Calculated properties

formula	space group	case	method	result
LaAg₃Zn₂	No. 191	with the lattice vectors of LaPt₃Zn₂	r2SCAN	density of states within about 0.2 eV of the Fermi level 0.494 states/eV per atom; Drude plasma energy (mean over directions) 5.287 eV; Drude plasma energy (in the basal plane) 4.308 eV; Drude plasma energy (along c) 6.836 eV; resistivity times mean free path, ρλ (mean over directions) 11.33 10⁻¹⁶ Ω m²; resistivity times mean free path, ρλ (in the basal plane) 14.93 10⁻¹⁶ Ω m²
HfW₂C₂	No. 71	-	r2SCAN	density of states within about 0.2 eV of the Fermi level 0.501 states/eV per atom
MgTaRh2	Fm-3m	-	PBEsol	density of states within about 0.2 eV of the Fermi level 0.751 states/eV per atom; mean Fermi velocity 3.113 10⁵ m/s; Drude plasma energy (mean over directions) 3.912 eV; resistivity times mean free path, ρλ (mean over directions) 11.86 10⁻¹⁶ Ω m²
SrAuIn₂Ge	No. 107	-	MS2	density of states within about 0.2 eV of the Fermi level 0.260 states/eV per atom
ordered CuIn₀.₅Ga₀.₅	No. 123	with the lattice vectors of Ir₂InGa	r2SCAN+SOC	density of states within about 0.2 eV of the Fermi level 0.324 states/eV per atom; mean Fermi velocity 10.48 10⁵ m/s
Mg₄Zn₃In	No. 123	-	PBEsol	density of states within about 0.2 eV of the Fermi level 0.333 states/eV per atom
CuZn₅	No. 155	-	optB88-vdW	density of states within about 0.2 eV of the Fermi level 0.166 states/eV per atom
ScPt₂Ga	No. 139	-	r2SCAN+SOC	density of states within about 0.2 eV of the Fermi level 0.206 states/eV per atom; mean Fermi velocity 3.225 10⁵ m/s